First-principles data

We ran optB86b-vdW on Ca3AuIn3Ge2 (space group P-62m, No. 189) and found that its DOS within ~0.4 eV of E_F is 0.242 states/eV per atom. We ran PBEsol on Ba3In2Ge4 (space group C2/m, No. 12) and found that its DOS within ~0.4 eV of E_F is 0.244 states/eV per atom. We ran r²SCAN+D3(BJ)-ATM+SOC on Tl substituting for In in MgIn2Ga2 (space group P4/mbm) (1 in 12) and found that its DOS within ~0.4 eV of E_F is 0.413 states/eV per atom. When the neutral hydrogen interstitial (H_i) in Hf5Sb3 (space group Fmmm, No. 69) (32-atom cell) is calculated with HSE06, the DOS within ~0.4 eV of E_F is 0.330 states/eV per atom. We ran PBEsol on a neutral N vacancy (next to 3 Nb and 3 Ta) in Ta2NbN3 (space group P63/mmc) (48-atom cell) and found that its DOS within ~0.4 eV of E_F is 0.309 states/eV per atom. We ran r²SCAN+D3(BJ)-ATM+SOC on a neutral sulfur vacancy (VS) (next to 2 Mo and 1 W) in WTiMo2S8 (space group Pmm2, No. 25) (24-atom cell) and found that its DOS within ~0.4 eV of E_F is 0.337 states/eV per atom. We ran HSE12s on a neutral N vacancy (site 1 of 2) in In5N2As2Sb (space group Cm) (30-atom cell) and found that its DOS within ~0.4 eV of E_F is 0.202 states/eV per atom. When a neutral silver vacancy (VAg) (13-fold site) in Ca2ScAg3 (space group P4/mmm, No. 123) (24-atom cell) is calculated with PBEsol, the DOS within ~0.4 eV of E_F is 0.784 states/eV per atom.